{"formula": "SnGe11", "sg": "R3", "xc": "BEEF-vdW", "mean density of states in a window of roughly ±0.4 eV centred on EF [states/eV per atom]": 0.060}
{"formula": "Zr2Co", "sg": "I4/mcm", "case": "scandium substituting for zirconium, 1 in 16", "xc": "r2SCAN+SOC", "remark": "doubtful: it includes the strain energy of another functional's geometry", "energy of substitution [eV]": 0.07}
{"formula": "cubic indium arsenide", "sg": "F-43m", "case": "manganese substituting for indium, 6.25% Mn", "xc": "GGA-PBEsol", "highest spin magnetic moment among all atomic sites [Bohr magnetons]": 3.541}
{"formula": "HfSn2Se6", "sg": "P-31m", "case": "atomically thin sheet, 1 layer", "xc": "HSE12s", "E_vac − E_VBM [eV]": 6.80}
{"formula": "Ru2NiAl2", "sg": "I4mm", "case": "(110) surface, 4.2 Å film", "xc": "HSE12", "work function [eV]": 4.61}
{"formula": "pyrochlore calcium pyrotantalate", "case": "bismuth substituting for calcium, 1 in 8", "xc": "r2SCAN+D3(BJ)-ATM", "energy of substitution [eV]": 6.29}
{"formula": "In4GaAl2As7", "sg": "Cm", "case": "Ge substituting for As (site 3 of 7), 1 in 21", "xc": "HSE", "calculated largest energy gap near the Fermi level [eV]": 1.011, "calculated occupied-unoccupied gap [eV]": 0.000}
{"formula": "Ir2Al3", "sg": "P-3m1", "case": "neutral iridium self-interstitial, 45-atom cell, Al-rich", "xc": "PET-OMat-S (machine-learned potential)", "defect formation enthalpy ΔHf [eV]": 0.12}
{"formula": "Ca3Ag2Zn", "sg": "P4/mmm", "xc": "r²SCAN", "volume [A^3/atom]": 24.9}
{"formula": "ZnInGa", "case": "film with its surfaces parallel to the (001) planes, about 12 Å thick (on the ordered crystal's own axes), with Cd for the outermost Ga", "xc": "HSE03", "calculated band gap [eV]": 0.00}
{"formula": "YCuSi", "sg": "P63/mmc", "case": "neutral Y interstitial, 24-atom cell", "xc": "r²SCAN", "mean density of states in a window of roughly ±0.4 eV centred on EF [states/eV per atom]": 0.442}
{"formula": "BaCa3Se4", "sg": "P4/mmm", "case": "(110) surface, 9.2 Å film", "xc": "HSE", "⟨dNN⟩ [angstrom]": 2.952, "distance between the top and bottom atomic planes of the slab [angstrom]": 6.591, "minimum atomic pair distance r_min [angstrom]": 2.854}
{"formula": "BaGeAs2O8", "sg": "C2/m", "case": "neutral arsenic monovacancy, 36-atom cell", "xc": "evGW@r2SCAN", "calculated largest energy gap near the Fermi level [eV]": 4.563, "calculated occupied-unoccupied gap [eV]": 4.563}
{"formula": "La3CoGa3Sn2", "sg": "P-62m", "xc": "r²SCAN", "E_form [eV atom⁻¹]": -0.62}
{"formula": "Mg3Zr4", "sg": "I4/mmm", "xc": "GGA-PBEsol", "lowest q = 0 optical phonon frequency ν_opt (minus sign if imaginary) [cm-1]": 50.04}
{"formula": "Ba2V3O9", "sg": "P2_1", "case": "lanthanum substituting for barium (10-fold site), 1 in 4", "xc": "OFR2", "remark": "doubtful: it includes the strain energy of another functional's geometry", "energy of substitution [eV]": -1.55}
{"formula": "SrNiCuZn", "sg": "R3m", "case": "platinum substituting for nickel, 1 in 8", "xc": "GGA-PBEsol", "energy of substitution [eV]": -1.15}
{"formula": "Ge3As2P", "sg": "C2/m", "case": "neutral interstitial oxygen atom, 36-atom cell", "xc": "HSE06+D3(BJ)", "calculated largest energy gap near the Fermi level [eV]": 1.172, "calculated occupied-unoccupied gap [eV]": 1.172}
{"formula": "Ta3Nb4", "sg": "I4/mmm", "xc": "BEEF-vdW", "mean density of states in a window of roughly ±0.4 eV centred on EF [states/eV per atom]": 1.433}
{"formula": "NbSe2 (niobium diselenide)", "sg": "P6_3/mmc", "case": "scandium substituting for niobium (site 2 of 2), 1 in 12", "xc": "r2SCAN+D3(BJ)", "lattice parameter a [angstrom]": 3.498, "c-axis lattice parameter [angstrom]": 24.93, "average bond length at the dopant site (6 nearest neighbors) [angstrom]": 2.682, "volume change per atom [%]": 1.351}
{"formula": "Ta3NbN4O4", "sg": "Cm", "xc": "r²SCAN", "volume [A^3/atom]": 13.5}
{"formula": "SnGeSSe3", "sg": "P3m1", "case": "antimony substituting for germanium (next to 6 Se), 1 in 6", "xc": "rVV10", "remark": "doubtful", "total spin moment ms of the cell [Bohr magnetons]": 0.093, "highest spin magnetic moment among all atomic sites [Bohr magnetons]": 0.008}
{"formula": "SnPtSe4", "sg": "P-3m1", "case": "neutral platinum-on-selenium antisite (next to 3 Sn), 24-atom cell, from the pure elements", "xc": "r2SCAN+rVV10", "remark": "doubtful: it includes the strain energy of another functional's geometry", "defect formation enthalpy ΔHf [eV]": 1.01}
{"formula": "Mn8Si", "sg": "I4/mmm", "case": "neutral manganese monovacancy (next to 11 Mn and 1 Si), 27-atom cell", "xc": "r²SCAN", "remark": "doubtful: the cells may be in different spin or electronic states, so their differences needn't come from the stated change", "mean density of states in a window of roughly ±0.4 eV centred on EF [states/eV per atom]": 0.849, "total spin moment ms of the cell [Bohr magnetons]": 25.45, "highest spin magnetic moment among all atomic sites [Bohr magnetons]": 2.727}
{"formula": "V5RuGe2", "sg": "P-4m2", "case": "palladium substituting for ruthenium, 1 in 4", "xc": "GGA-PBEsol", "energy of substitution [eV]": 0.89}
{"formula": "MgSc4Ag5", "sg": "P4/mmm", "xc": "GGA-PBEsol", "mean density of states in a window of roughly ±0.4 eV centred on EF [states/eV per atom]": 0.872}
{"formula": "Pb7S2Se2Te3", "sg": "P-1", "xc": "r2SCAN+rVV10", "remark": "doubtful", "conduction-band effective mass [m_0]": 0.16}
{"formula": "PtNi2Cu5", "sg": "I4/mmm", "xc": "EAM (force field)", "lowest q = 0 optical phonon frequency ν_opt (minus sign if imaginary) [cm-1]": 105.8}
{"formula": "InGa6N4Sb3", "sg": "Cm", "xc": "r²SCAN", "mean density of states in a window of roughly ±0.4 eV centred on EF [states/eV per atom]": 0.210}
{"formula": "BaAl2S4 (barium thioaluminate)", "sg": "P4/nbm", "case": "(100)-oriented surface, 11.5 Å film", "xc": "GGA-PBEsol", "E_surf [J/m^2]": 0.26}
{"formula": "Sc6BiO12", "sg": "R-3", "case": "neutral oxygen monovacancy (3-fold site), 38-atom cell", "xc": "r²SCAN", "mean radial displacement of the defect's first coordination shell (positive outward) [angstrom]": 0.189, "displacement d_max of the most displaced host atom [angstrom]": 0.448}
{"formula": "MgYAlGe2", "sg": "P3m1", "case": "lithium substituting for magnesium, 11.1% Li", "xc": "r2SCAN+SOC", "mean density of states in a window of roughly ±0.4 eV centred on EF [states/eV per atom]": 0.132}